{"formula": "Hf5SnSb2", "sg": "I4/mcm", "case": "(101) surface, 7.5 Å film", "xc": "HSE06", "remark": "doubtful: it includes the strain energy of another functional's geometry", "surface energy σ [J m-2]": 1.37}
{"formula": "In4Ga4As5Sb3", "sg": "Amm2, No. 38", "xc": "rev-vdW-DF2", "calculated HOMO-LUMO gap [eV]": 0.000}
{"formula": "intermetallic UAuSn", "sg": "P6_3/mmc, No. 194", "xc": "PBEsol", "net magnetization [μB/atom]": 0.91}
{"formula": "manganese indium tantalum oxide Mn2InTaO6", "sg": "R3, No. 146", "case": "substitutional S impurity at the O site (SO) (site 1 of 2), 1 in 24", "xc": "r²SCAN", "substitutional energy [eV]": 3.41}
{"formula": "intermetallic Cs3RbHg2Sn2", "sg": "Pm, No. 6", "xc": "r²SCAN", "unit-cell edge length a [Å]": 7.087, "b-axis lattice constant [Å]": 7.208, "c [Å]": 7.535}
{"formula": "Nb2Mo16C9", "sg": "Cm", "case": "far pair", "xc": "HSE06", "electronic density of states near the Fermi level (within about 0.4 eV) [states/eV per atom]": 0.466}
{"formula": "MgHf3N", "sg": "Cmcm", "case": "(110) surface, 12.5 Å film", "xc": "r²SCAN", "electronic density of states near the Fermi level (within about 0.2 eV) [states/eV per atom]": 0.767}
{"formula": "ordered WSe0.5Te1.5", "sg": "Pmc2_1, No. 26", "case": "2D form, 1 layer", "xc": "r2SCAN+SOC", "remark": "doubtful: it includes the strain energy of another functional's geometry", "heat of formation [eV/atom]": -0.15}
{"formula": "SrCa4O5", "sg": "C2/m", "case": "(010) surface, 5.1 Å film", "xc": "HSE06", "surface energy σ [J m-2]": 1.65}
{"formula": "tin tungsten molybdenum sulfide SnW2MoS8", "sg": "Pmm2, No. 25", "case": "substitutional As impurity at the S site (AsS) (next to 1 Mo and 2 W), 1 in 16", "xc": "BEEF-vdW", "electronic density of states near the Fermi level (within about 0.4 eV) [states/eV per atom]": 0.329}
{"formula": "Pb2SnSe2Te", "sg": "P3m1, No. 156", "case": "neutral Sn-on-Pb antisite defect (SnPb) (next to 3 Se and 3 Te), 24-atom cell, from the pure elements", "xc": "SevenNet-0 (machine-learned potential)", "defect formation energy [eV]": 0.27}
{"formula": "intermetallic ZrCo4Au", "sg": "F-43m, No. 216", "case": "substitutional Pt impurity at the Co site (PtCo), 1 in 16", "xc": "r²SCAN", "unit-cell edge length a [Å]": 6.905, "average distance from the dopant site to its 6 nearest neighbors [Å]": 2.548, "ΔV/V (per-atom volumes) [%]": 1.967}
{"formula": "lanthanum yttrium lutetium oxide La4YLuO9", "sg": "Cm, No. 8", "xc": "B3PW91", "calculated largest energy gap near the Fermi level [eV]": 5.807, "calculated HOMO-LUMO gap [eV]": 5.807}
{"formula": "Zr2InN", "sg": "P63/mmc", "case": "Bi substituting for In, 1 in 8", "xc": "PET-OMat-S (machine-learned potential)", "substitutional energy [eV]": 0.32}
{"formula": "intermetallic MnRh3Ga2", "sg": "P-3m1, No. 164", "case": "(11-20) facet, 8.5 Å film", "xc": "SevenNet-0 (machine-learned potential)", "surface energy σ [J m-2]": 1.56}
{"formula": "intermetallic RhCu2", "sg": "P-3m1, No. 164", "xc": "BLYP", "remark": "doubtful: it includes the strain energy of another functional's geometry", "heat of formation [eV/atom]": 0.08}
{"formula": "Hf2V2C3N", "sg": "Pmmm, No. 47", "case": "neutral vanadium monovacancy (v_V) (next to 4 C and 2 N), 32-atom cell", "xc": "rev-vdW-DF2", "electronic density of states near the Fermi level (within about 0.4 eV) [states/eV per atom]": 0.466}
{"formula": "magnesium scandium boride MgSc2B6", "sg": "P6/mmm, No. 191", "case": "(10-10) facet, 9.3 Å film", "xc": "vdW-DF-cx", "remark": "doubtful: it includes the strain energy of another functional's geometry", "surface energy σ [J m-2]": 3.21}
{"formula": "intermetallic Hf3TaMn4", "sg": "P4/mmm, No. 123", "case": "(110) facet, 10.9 Å film", "xc": "PBEsol", "electronic density of states near the Fermi level (within about 0.2 eV) [states/eV per atom]": 1.112, "spin polarization P close to the Fermi level [%]": -43.63, "highest spin magnetic moment among all atomic sites [Bohr magnetons]": 2.362}
{"formula": "Mg2Cd6TeSSe6", "sg": "P1, No. 1", "xc": "HSE06", "average volume per atom [Å3/atom]": 28.6}
{"formula": "HfTi3C2", "sg": "P-3m1", "case": "neutral Hf vacancy, 36-atom cell, from the pure elements", "xc": "TM", "remark": "doubtful: it includes the strain energy of another functional's geometry", "defect formation energy [eV]": 5.24}
{"formula": "Cs3Ca3SeI8", "sg": "Cm, No. 8", "case": "far pair", "xc": "PET-OMat-S (machine-learned potential)", "pair interaction energy (negative = attractive) [eV]": 0.560}
{"formula": "Ba2PdCuP2", "sg": "P-6m2", "xc": "PBEsol", "bulk modulus K [GPa]": 71}
{"formula": "intermetallic VWMoMn", "sg": "F-43m, No. 216", "case": "substitutional Ti impurity at the vanadium site (Ti_V), 1 in 8", "xc": "MACE-MPA-0 (machine-learned potential)", "substitutional energy [eV]": -0.55}